Crystal & Symmetry & Theory & Nv*K* (electrons, HSE06) & me* (HSE06, lightest direction) [m_0] & me* (HSE06, heaviest direction) [m_0] & Assured electron complexity factor (HSE06) & Assured electron density-of-states effective mass (HSE06) [m_0] & Minimum vertical separation between the two lowest conduction bands near the CBM (HSE06, up to 5 eV) [eV] \\
\hline
ZnSO4 & I-4, #82 & HSE06 & 1 & 0.57 & 0.61 & 1 & 0.59 & 3.62 \\